Computed values

lithium scandium zirconium selenide (Li2Sc2ZrSe6) (space group No. 12)
functional: r²SCAN
principal component of the electric field gradient at the lithium site: -0.01 ×10²¹ V/m²
(V_xx − V_yy)/V_zz at the Li site: 0.77
absolute value of the nuclear quadrupole coupling constant of lithium: 0.0097 MHz
position of the highest-frequency peak in the lithium NQR spectrum: 0.0053 MHz
principal component of the electric field gradient at the scandium site: 0.63 ×10²¹ V/m²
(V_xx − V_yy)/V_zz at the Sc site: 0.75

Tl4NpSe4 (space group C2/m)
functional: r2SCAN+rVV10 shifted to the HSE06 gap
RI at 589 nm (48° from the c axis): 3.32
n (E ∥ b, λ = 589 nm): 3.37
principal refractive index at 589 nm (17° from a): 3.39

barium zinc neptunium oxide (Ba3Zn2NpO9) (space group No. 164)
functional: HSE06
largest absolute integrated magnetization in any O atomic sphere: 0.30 μB

Ba3As2P4O16 (space group C2/c)
functional: r²SCAN
ΔH_f: -2.57 eV atom⁻¹

strontium neptunium bromide (SrNpBr6) (space group No. 148)
functional: r2SCAN+rVV10
mean atomic volume: 34.9 Å3/atom

VPtAl2 intermetallic (space group No. 123)
functional: r²SCAN
volume-normalized absorption cross section of a small nanosphere in water (400–700 nm): 15 μm²/μm³
volume-normalized absorption cross section of a small nanosphere in water (700–1350 nm): 5.9 μm²/μm³

Ni(NO3)2 (space group Pmn21)
functional: r2SCAN+U shifted to the HSE06 gap
real part of the refractive index for E ∥ a at 589 nm: 1.64
n (E ∥ b, λ = 589 nm): 1.68
index of refraction along c at a wavelength of 589 nm: 1.73

Rb2TlPaF8 (space group I-4m2)
functional: r²SCAN
electron occupation of the 4p subshell per rubidium atom: 6.0
rubidium 4p band centre (filled states only, valence band top at zero): -7.73 eV
electron occupation of the 6s subshell per thallium atom: 1.9
thallium 6s band centre (filled states only, valence band top at zero): -1.43 eV
electron occupation of the 6p subshell per thallium atom: 0.4
thallium 6p band centre (filled states only, valence band top at zero): -2.88 eV